DFT results

Compound; Space group; System; Theory; Remark; Relaxed ΔW_sep per Li atom (bulk-to-surface E_seg, negative if embrittling) [eV]; Change in relaxed work of separation ΔW_sep/W_sep,0 relative to the pure crystal [%]; Relaxed work of separation W_sep (both surfaces combined) [J/m²]
C; Fd-3m; cleavage through a sheet of interstitial Li in the (111) plane, 4.56 Li per nm² or 1 per 4 primitive cells of the plane, neutral cell, cut between atomic planes 1.54 Å apart; PBEsol on rescaled r2SCAN geometries; "not checked against measurements; may be of another magnetic state; may depend on the slab's thickness; less certain, as the guest may lift the face's reconstruction"; -7.83; -74.5; 1.963